## Hf0.9Zr0.1O2 in Pbca, no. 61, chemically disordered alloy
r²SCAN results
mixing energy: 0.2 meV/atom
interaction parameter: 0.005 eV per shared site
density: 10.09 g/cm³
volume above Vegard's law: 0.0 %